First-principles data

monoclinic ordered Sn0.125Ge0.75Si0.125 (No. 8) | DFT (LDA) | DOS near E_F (about ±0.4 eV): 0.065 states/eV per atom
RhIr2Te6 (C2/m), Bi substituting for Te (next to 3 Ir), 8.33% Bi | r2SCAN+SOC | DOS near E_F (about ±0.4 eV): 0.345 states/eV per atom
tetragonal Ti2IrSi2 (No. 127), Au_Ir center, 1 out of 8 | GAM | DOS near E_F (about ±0.4 eV): 0.544 states/eV per atom
tetragonal Y3ZnAl2 (No. 123), Ni_Al center, 1 out of 8 | BEEF-vdW | DOS near E_F (about ±0.4 eV): 0.684 states/eV per atom
Co5Sn7 (I4mm) | DFT-r2SCAN | DOS near E_F (about ±0.4 eV): 0.568 states/eV per atom
orthorhombic CrRu3Al2 (No. 65) | OFR2 | DOS near E_F (about ±0.4 eV): 0.623 states/eV per atom | spin polarization P close to the Fermi level: 41.13 % | largest single-site spin moment (m_max): 1.128 Bohr magnetons
Ti2SiN (P63/mmc), neutral Ti vacancy, 32-atom cell | DFT-PBEsol | DOS near E_F (about ±0.4 eV): 0.423 states/eV per atom
Hf2MnIr (Fm-3m) | rev-vdW-DF2 | DOS near E_F (about ±0.4 eV): 0.319 states/eV per atom
hexagonal Zr3CuAl3Ge2 (No. 189), V_Al⁰ center, 27-atom simulation cell | rev-vdW-DF2 | DOS near E_F (about ±0.4 eV): 0.526 states/eV per atom
tetragonal PdAu2In (No. 119) | DFT-HSE06 | DOS near E_F (about ±0.4 eV): 0.276 states/eV per atom
rhombohedral Mg4Ta3TiN8 (No. 166) | SCAN+rVV10 | DOS near E_F (about ±0.4 eV): 0.266 states/eV per atom
monoclinic Nb4Pd7Pt5 (No. 8) | BEEF-vdW | DOS near E_F (about ±0.4 eV): 0.584 states/eV per atom | E_mix (ref. NbPt3 and NbPd3, both Pmmn): -29.29 meV/atom